Calculated properties

HSE06 on r²SCAN geometries predicts that an O atom (bonded to 2 Ga; 2.80 Å from the defect) at an O vacancy with one H 2.2 Å away (charge -1; as H on metal; the missing O was bonded to 1 Ga and 3 Zn; the metals nearest to the vacant site are Ga at 1.5 Å, Zn at 1.7 Å, Zn at 1.8 Å, Zn at 2.0 Å and Ga at 3.3 Å) in amorphous GaZnO_x (Ga/Zn = 1/1) (remark: such values missed their lab check; a learned potential made the glass; metals trap two of the electrons; the sign means little, as η is near 1) has a ¹⁷O NMR quadrupolar coupling parameter C_Q of 4.39 MHz.
hybrid DFT (HSE06) predicts that a Si dangling bond (backed by two Si and one O) with added OH near the interface of SiO2 on Si0.75Ge0.25(001) strained to Si (0.8 Å from interface 2 on the Si0.75Ge0.25 side) (remark: one site in one model; the site was built around H, so may be tight; a lower structure may be missing; not checked against measurements) has a BE relative to a free OH radical (positive = bound), charge state 0 initial and final of 4.39 eV, an OH binding energy (positive = bound), free-radical reference, Fermi level at the top of the Si0.75Ge0.25 valence band of 4.07 eV, an energy released on binding a free OH radical, Fermi level at the middle of the Si0.75Ge0.25 band gap of 4.39 eV and an energy released on binding a free OH radical, EF at the CBM of Si0.75Ge0.25 of 4.39 eV.
HSE06-D3(BJ)//r²SCAN+rVV10 gives the etch step Cl2(g) → Cl (on 1 As) + Cl (on 1 In) (Cl2 breaking its Cl-Cl bond) on bare (110)-oriented InAs substrate (cell area 1.57 nm²) (remark: not checked against measurements) a relative energy of the product (separated reactants = 0) of -2.87 eV.
ωB97X-D3(BJ) gives gaseous PH(NEtMe)2 (name: bis(ethylmethylamino)phosphine) a P–H interatomic distance (central atom to ligand) of 1.418 Å, a P–N interatomic distance (central atom to ligand) of 1.699 Å, an angle H-P-N of 95 ° and an angle N-P-N of 112 °.
DD-PBE0 on HSE06 geometries gives substitutional Hg on the Hf site (Hg_Hf) in monoclinic hafnia (spin-1/2 center with charge -1 and roughly C1 symmetry) a N↑ − N↓ summed over all Hf atoms of -0.01 electrons, a N↑ − N↓ summed over all Hg atoms of 0.20 electrons and a N↑ − N↓ summed over all O atoms of 0.82 electrons.
r²SCAN+rVV10 predicts that tetragonal (P42/nmc) Hf0.5Zr0.5O2 (clamped to the polar phase's (011) plane at +1% biaxial strain, in its own lowest orientation, one quasi-random Hf16Zr16O64 cell) (remark: this method missed its lab check) has an energy relative to the polar orthorhombic Pca2_1 film of 62.3 meV per formula unit.
DFT (LDA) gives perovskite SrTiO3 with 1 Sr replaced by Ba and 1 Ti by Hf in a supercell of 8 formula units (one quasi-random cell, stress-free, space group R3, pseudocubic axes a ≤ b ≤ c) (remark: not checked against measurements; the cell is polar, so this may be a frozen ferroelectric's response; omits the quantum motion that keeps real SrTiO3 non-polar; includes local shifts around the defects) an ionic polarisation using formal charges of 13.8 μC/cm2.
DFT (r2SCAN) gives an O atom (bonded to 1 In and 2 Ga; 3.05 Å from the defect) at an O vacancy (charge +2; the missing O was bonded to 1 In, 1 Ga and 1 Zn; nearest metals Zn at 2.2 Å, In at 2.4 Å, Ga at 2.7 Å, Ga at 3.2 Å and Ga at 3.8 Å) in amorphous indium gallium zinc oxide with an atomic ratio of In:Ga:Zn = 1:4:1 (remark: such values missed their lab check; a learned potential made the glass) a ¹⁷O NMR quadrupolar coupling parameter C_Q of 4.97 MHz and an asymmetry ηQ of the quadrupole coupling tensor of 0.42.
B3LYP-D4/C-PCM predicts that the first transition state in the aqueous cleavage of the B-N bond of B(NH2)2-NHB(NH2)2 (a cluster model of boron nitride) by HF2⁻ (3 further explicit waters, etchant at 1 mol/L, associative path; at this point: B-F forms) has a length of the B–N bond to the leaving group of 1.438 Å, a magnitude of the imaginary frequency ν‡ of 217 cm⁻¹, a length of the forming B–F bond of 2.065 Å and an angle between the forming bond and the leaving-group bond of 103 °.
PBEsol on r²SCAN+rVV10 geometries predicts that perovskite SrZrO3 with 1 La and 1 K for Sr per 8 formula units (lowest-energy configuration found, zero stress, space group Pm, pseudocubic axes with a ≤ b ≤ c) (remark: not checked against measurements) has an average oxygen Born charge along a of -2.81 e, a mean Born effective charge Z*bb of O of -2.81 e and an avg. O Born effective charge (BEC, cc component) of -2.82 e.
DFT (r2SCAN) gives the recoil ejection of O from the surface of bare anatase TiO2(001) (O sitting 0.92 Å below the top atom, 3-fold coordinated to substrate Ti, kicked straight out along the normal, lateral cell area 1.28 nm², 0 K) (remark: not checked against measurements) a neutral O removal energy at frozen geometry of 8.55 eV.
DFT (r2SCAN) gives Rh impurity in tungsten carbide (P-6m2, hexagonal) (chemical potentials bounded by the elemental phases or spontaneous vacancy formation, competing compounds not considered) (remark: not checked against measurements) an equilibrium activation energy for diffusion by the interstitial mechanism, relative to its most stable site (W-rich limit) of 9.75 eV and an equilibrium activation energy for diffusion by the interstitial mechanism, relative to its most stable site (C-rich limit) of 10.21 eV.